Computed values

Compound; Symmetry; Functional; g(EF) [per eV per atom]
V2Cr4Zn3C3; C2/c; DFT (r2SCAN); 0.53
Mg3Ga2Sn2; C2/m; DFT (r2SCAN); 0.29
NbAlB; Cmcm; DFT (r2SCAN); 0.38
Sr3RhRu2O9; P-3m1; DFT (r2SCAN); 0.20
In2Sn5; Immm; DFT (r2SCAN); 0.48
Ca5ZnIn4; P4/mmm; DFT (r2SCAN); 0.47
ScCuZn2; Fm-3m; DFT (r2SCAN); 0.36
MnVSe4; P2/m; r2SCAN+rVV10; 0.36
CeTcAsN; P4/nmm; DFT (r2SCAN); 0.34
Tm6CoBi2; P-62m; r2SCAN+rVV10; 0.47
Ag3PuCl2F6; C2/m; r2SCAN+U; 0.31
Cr3MoSe8; Pm; r2SCAN+rVV10; 0.10
Pt2FeGa; P4/mmm; DFT (r2SCAN); 0.49
Ag5Ga3; Pmm2; DFT (r2SCAN); 0.26
In2RhS4; Imma; DFT (r2SCAN); 0.29
CaHfSb2; R3m; r2SCAN+rVV10; 0.23
TaVSb4; Cm; DFT (r2SCAN); 0.15
TaMnNi; Imma; DFT (r2SCAN); 1.03
PaPdCu4; F-43m; DFT (r2SCAN); 0.63
Y4Ga2Te; I-42d; DFT (r2SCAN); 0.18
ScCuGa; Pnma; DFT (r2SCAN); 0.42
Cu2Ag3Au3; Immm; DFT (r2SCAN); 0.27
Y2ZnGa8; P4/mmm; DFT (r2SCAN); 0.33
CaAgIn6; P4/mmm; DFT (r2SCAN); 0.33
Mg2HfPd3; P4/mmm; DFT (r2SCAN); 0.47
Ti2RhPdAl2; P-6m2; DFT (r2SCAN); 0.57
Y2Sc3Ir2; C2/m; DFT (r2SCAN); 0.89
CaCu5Ga2; Immm; DFT (r2SCAN); 0.39
Y5FeAu2; Pbam; DFT (r2SCAN); 0.86
Na3Sr2YbBiAs2; Amm2; r2SCAN+rVV10; 0.098
Ca3Ag5F12; P-62m; DFT (r2SCAN); 0.22
Sc4AlGeN2; P-6m2; DFT (r2SCAN); 0.43